According to optB88-vdW//rev-vdW-DF2, the reaction RuCp2(g) + CH3CH2OH(g) → Ru(s) + 2 CpH(g) + CH3CHO(g) (remark: this method missed its lab check, putting depositions too far uphill) has a ZPE-uncorrected reaction energy (electronic energies only) of 0.81 eV, a ΔG at 200 °C with each gas at 1 bar of -0.28 eV, a ΔG at 300 °C with each gas at 1 bar of -0.48 eV and a ΔG at 400 °C with each gas at 1 bar of -0.67 eV.
According to RPBE//rev-vdW-DF2, conversion of one Mo(C$_{6}$H$_{6}$)$_{2}$(g) with 24 H$_{2}$O(g) to Mo(s), releasing 12 CO$_{2}$(g) and 30 H$_{2}$(g) (remark: this method missed its lab check, putting depositions too far uphill) has a ZPE-uncorrected reaction energy (electronic energies only) of 8.38 eV, a ΔG at 200 °C with each gas at 1 bar of -5.46 eV, a ΔG at 300 °C with each gas at 1 bar of -7.26 eV and a ΔG at 400 °C with each gas at 1 bar of -9.15 eV.
At the optB88-vdW//rev-vdW-DF2 level, the reaction Sc(Me-amd)Cp2(g) + 4 Al(CH3)3(g) → Al3Sc(s) + AlCp(g) + CpH(g) + CH3NCCH2(g) + 6 C2H4(g) + HCN(g) + 7 H2(g) (Me-amd: N,N'-dimethylacetamidinate) (remark: this method missed its lab check, putting depositions too far uphill) shows a ZPE-uncorrected reaction energy (electronic energies only) of 13.18 eV, a ΔG at 200 °C with each gas at 1 bar of 5.19 eV, a ΔG at 300 °C with each gas at 1 bar of 3.82 eV and a ΔG at 400 °C with each gas at 1 bar of 2.46 eV.
According to optB88-vdW//rev-vdW-DF2, the reaction Rh(C2H4)2Cp(g) + 1/4 CH3OH(g) → Rh(s) + 2 C2H4(g) + 5/2 C2H2(g) + 1/4 CO(g) + 1/2 H2(g) (remark: this method missed its lab check, putting depositions too far uphill) has a ZPE-uncorrected reaction energy (electronic energies only) of 5.72 eV, a ΔG at 200 °C with each gas at 1 bar of 2.26 eV, a ΔG at 300 °C with each gas at 1 bar of 1.63 eV and a ΔG at 400 °C with each gas at 1 bar of 1.00 eV.